At the r2SCAN level, Ca2 Sb2 Se1 Sr2 (I4/mmm) shows an enthalpy of formation of -1.45 eV atom⁻¹.

According to PBEsol, AuCuIn2 (P3m1) has an enthalpy of formation of 0.08 eV atom⁻¹.

According to r2SCAN+D3(BJ), Se8 Ti3 W1 (P6̄m2) has an enthalpy of formation of -1.01 eV atom⁻¹.

At the PBEsol level, La1 Lu3 O9 Y2 (Cm) shows an enthalpy of formation of -3.58 eV atom⁻¹.

At the BEEF-vdW level, Mg6 Mn1 O8 (Fm3̄m) shows an enthalpy of formation of -2.64 eV atom⁻¹.

According to r2SCAN, Au1 Cu3 S2 (R32) has an enthalpy of formation of -0.17 eV atom⁻¹.

According to PBEsol, Al1 In3 P2 Sb2 (Amm2) has an enthalpy of formation of -0.13 eV atom⁻¹.

At the PET-OMat-S (machine-learned potential) level, Ag3 Cu3 La2 Sr1 (P6̄2m) shows an enthalpy of formation of -0.21 eV atom⁻¹.